ordered W0.75Mo0.25C (Imm2, No. 44) was studied in DFT-HSE06, where its electronic density of states near the Fermi level (within about 0.2 eV) equals 0.116 states/eV per atom.
Within DFT-PBEsol, a (100) thin film of ScZr2Co (about 9 Å thick (on the ordered crystal's own axes), with Ir for the outermost Co) is found to have an electronic density of states near the Fermi level (within about 0.2 eV) of 1.295 states/eV per atom, a DOS spin polarization near EF of -1.16 % and a maximum spin magnetic moment on a single atom of 0.043 μB.
BaCo2Ga5 (Immm, No. 71) was studied in DFT-HSE06, where its electronic density of states near the Fermi level (within about 0.2 eV) equals 0.389 states/eV per atom.
The (11-20) face of BaSbAs (P3m1, No. 156) (12.0 Å film) was studied in MVS, where its electronic density of states near the Fermi level (within about 0.2 eV) equals 0.287 states/eV per atom.
Within DFT-PBEsol, the (001) face of ZrWGe (Pnma, No. 62) (12.4 Å film) is found to have an electronic density of states near the Fermi level (within about 0.2 eV) of 0.552 states/eV per atom.
Within DFT-HSE06, the (110) face of Mg4Au3Ga (P4/mmm, No. 123) (11.6 Å film) is found to have an electronic density of states near the Fermi level (within about 0.2 eV) of 0.284 states/eV per atom.
Within vdW-DF2, ordered NbW0.8Mo0.2 (P4/mmm, No. 123) is found to have an electronic density of states near the Fermi level (within about 0.2 eV) of 0.647 states/eV per atom.
The (001) face of Pd2B (Pnnm, No. 58) (7.8 Å film) was studied in DFT-HSE06, where its electronic density of states near the Fermi level (within about 0.2 eV) equals 0.323 states/eV per atom.
The (10-10) face of Ni2Cu7 (P-31m, No. 162) (7.5 Å film) was studied in DFT-r2SCAN, where its electronic density of states near the Fermi level (within about 0.2 eV) equals 0.605 states/eV per atom.
The (010) face of BaMg5Pt2 (Immm, No. 71) (12.2 Å film) was studied in r²SCAN+SOC, where its electronic density of states near the Fermi level (within about 0.2 eV) equals 0.524 states/eV per atom.
Within DFT-r2SCAN, the (100) face of VFePt2 (Pmmn, No. 59) (4.3 Å film) (remark: doubtful) is found to have an electronic density of states near the Fermi level (within about 0.2 eV) of 0.817 states/eV per atom, a DOS spin polarization near EF of -52.11 % and a maximum spin magnetic moment on a single atom of 3.171 μB.
Within DFT-HSE06, a (10-10) thin film of Sc3Ru2NiSn3 (about 13 Å thick (on the ordered crystal's own axes), with Lu for the outermost Sc) is found to have an electronic density of states near the Fermi level (within about 0.2 eV) of 0.654 states/eV per atom.
Within mBEEF, the (010) face of PtSeTe (C2/m, No. 12) (4.0 Å film) is found to have an electronic density of states near the Fermi level (within about 0.2 eV) of 0.424 states/eV per atom.
The (010) face of PdPt3Ge2 (Pmc21, No. 26) (15.2 Å film) was studied in DFT-PBEsol, where its electronic density of states near the Fermi level (within about 0.2 eV) equals 0.289 states/eV per atom.
The (110) face of MnP-type palladium monogermanide (Pnma, No. 62) (4.5 Å film) was studied in SOGGA (remark: doubtful: the average over energy may be far from the value at the Fermi level itself, and can even change the other way), where its electronic density of states near the Fermi level (within about 0.2 eV) equals 0.447 states/eV per atom.
La3Cu2Zn (P4/mmm) was studied in DFT-PBEsol, where its electronic density of states near the Fermi level (within about 0.2 eV) equals 1.071 states/eV per atom, its VRH shear modulus G equals 20.36 GPa, its polycrystalline Young's modulus (Hill) equals 54.62 GPa, its C11 equals 76.06 GPa, its C12 equals 49.50 GPa and its C13 equals 48.41 GPa.
Within r²SCAN+D3(BJ)-ATM+SOC, the (110) face of TiV2Ir (F-43m, No. 216) (4.3 Å film) is found to have an electronic density of states near the Fermi level (within about 0.2 eV) of 1.062 states/eV per atom.
A (101) film of Pd4Si (about 9 Å thick) was studied in vdW-DF2, where its electronic density of states near the Fermi level (within about 0.2 eV) equals 0.424 states/eV per atom.
The (001) face of V2Rh3 (Immm, No. 71) (6.9 Å film) was studied in DFT-HSE06, where its electronic density of states near the Fermi level (within about 0.2 eV) equals 0.906 states/eV per atom.
Within HSE03, the (001) face of filled β-Mn-type Mo3Pd2N (10.2 Å film) is found to have an electronic density of states near the Fermi level (within about 0.2 eV) of 0.501 states/eV per atom.
Within DFT-PBEsol, the (001) surface of ZrPtGe (Pnma) (11.5 Å film) is found to have an electronic density of states near the Fermi level (within about 0.2 eV) of 0.555 states/eV per atom.
Au2In3 (P63/mmc, No. 194) was studied in vdW-DF, where its electronic density of states near the Fermi level (within about 0.2 eV) equals 0.367 states/eV per atom.
Within DFT-PBEsol, CaMg6Y2 (P6/mmm, No. 191) is found to have an electronic density of states near the Fermi level (within about 0.2 eV) of 0.841 states/eV per atom, a VRH shear modulus G of 20.57 GPa, a polycrystalline Young's modulus (Hill) of 51.72 GPa, a C11 of 82.99 GPa, a C12 of 20.31 GPa and a C13 of 16.50 GPa.
Within HSE12s, the (001) surface of V4W5 (C2/m) (19.5 Å film) is found to have an electronic density of states near the Fermi level (within about 0.2 eV) of 0.610 states/eV per atom.
The (11-20) face of Sc4Cu2ZnAl (R-3m, No. 166) (11.6 Å film) was studied in DFT-HSE06, where its electronic density of states near the Fermi level (within about 0.2 eV) equals 0.579 states/eV per atom.
Within rev-vdW-DF2, the (110) face of Nb5W3 (P4/mmm, No. 123) (4.5 Å film) is found to have an electronic density of states near the Fermi level (within about 0.2 eV) of 1.394 states/eV per atom.
Within SOGGA, Sc4GeS3 (I4/mmm, No. 139) is found to have an electronic density of states near the Fermi level (within about 0.2 eV) of 0.378 states/eV per atom.
Hf5N4 (I4/m) was studied in r²SCAN+D3(BJ), where its electronic density of states near the Fermi level (within about 0.2 eV) equals 0.411 states/eV per atom.
Within DFT (LDA), YIr2B2 (Fddd, No. 70) is found to have an electronic density of states near the Fermi level (within about 0.2 eV) of 0.471 states/eV per atom.
Within r²SCAN+D3(BJ), the (10-10) surface of Ca2Mg3Ir (P63/mmc) (5.1 Å film) (remark: doubtful) is found to have an electronic density of states near the Fermi level (within about 0.2 eV) of 0.753 states/eV per atom.
The (11-20) face of La2PtPd (R-3m, No. 166) (4.2 Å film) was studied in HISS, where its electronic density of states near the Fermi level (within about 0.2 eV) equals 0.789 states/eV per atom.
Ir2Zn2B (P4/mbm, No. 127) was studied in DFT-PBEsol, where its electronic density of states near the Fermi level (within about 0.2 eV) equals 0.394 states/eV per atom, its VRH shear modulus G equals 72.77 GPa, its polycrystalline Young's modulus (Hill) equals 196.5 GPa, its C11 equals 335.6 GPa, its C12 equals 251.4 GPa and its C13 equals 128.9 GPa.